With SOGGA, we obtain for a neutral vacant sulfur site (VS) in monoclinic ZrPS in C2/m, #12 (calculated in a cell of 30 atoms) a near-Fermi-level density of states (DOS, window half-width ≈ 0.4 eV) of 0.228 states/eV per atom. With WC, we obtain for orthorhombic Ru2NiAgAl6 in Amm2, #38 a near-Fermi-level density of states (DOS, window half-width ≈ 0.4 eV) of 0.218 states/eV per atom. Calculations on a neutral vacant calcium site (VCa) in monoclinic CaSb3 in C2/m, #12 (calculated in a cell of 32 atoms) with r2SCAN meta-GGA yield a near-Fermi-level density of states (DOS, window half-width ≈ 0.4 eV) of 0.263 states/eV per atom. Calculations on a neutral vacant titanium site (VTi) in tetragonal TiCoSi in P4/nmm, #129 (calculated in a cell of 24 atoms) with DFT-LDA (remark: doubtful: the average over energy may be far from the value at the Fermi level itself, and can even change the other way) yield a near-Fermi-level density of states (DOS, window half-width ≈ 0.4 eV) of 0.804 states/eV per atom. Calculations on a neutral Ag interstitial in Sr3NiAg in P-1 (30-atom cell) with r²SCAN+rVV10 yield a near-Fermi-level density of states (DOS, window half-width ≈ 0.4 eV) of 0.784 states/eV per atom. Calculations on a neutral vacant titanium site (VTi) in tetragonal TiCu2Ge in P4/mmm, #123 (calculated in a cell of 32 atoms) with r2SCAN meta-GGA yield a near-Fermi-level density of states (DOS, window half-width ≈ 0.4 eV) of 0.564 states/eV per atom. With r²SCAN+SOC, we obtain for A15 Nb3Au a near-Fermi-level density of states (DOS, window half-width ≈ 0.4 eV) of 1.147 states/eV per atom. Calculations on a neutral Rh vacancy in Mg3RhAg2 in P-3m1 (48-atom cell) with DFT (PBEsol) yield a near-Fermi-level density of states (DOS, window half-width ≈ 0.4 eV) of 0.335 states/eV per atom. With DFT (PBEsol), we obtain for FeNiPt in Cmcm a near-Fermi-level density of states (DOS, window half-width ≈ 0.4 eV) of 0.846 states/eV per atom, a near-EF spin polarization of -59.89 % and a maximum local spin moment of 2.958 μ_B. Calculations on La substituting for Sr in SrIrZn2 in R3m (1 in 8) with HSE06 hybrid DFT (remark: doubtful) yield a near-Fermi-level density of states (DOS, window half-width ≈ 0.4 eV) of 0.377 states/eV per atom. Calculations on neutral antisite cobalt on the vanadium sublattice (Co(V)) in cubic CaCo3V4O12 in Im-3, #204 (calculated in a cell of 40 atoms) with r2SCAN meta-GGA (remark: doubtful) yield a near-Fermi-level density of states (DOS, window half-width ≈ 0.4 eV) of 0.338 states/eV per atom, a near-EF spin polarization of 97.30 %, a cell spin magnetic moment of 24 μ_B and a maximum local spin moment of 2.435 μ_B. With r2SCAN meta-GGA, we obtain for a neutral vacant platinum site (VPt) in tetragonal YRhPt2 in P4/mmm, #123 (calculated in a cell of 32 atoms) a near-Fermi-level density of states (DOS, window half-width ≈ 0.4 eV) of 0.820 states/eV per atom.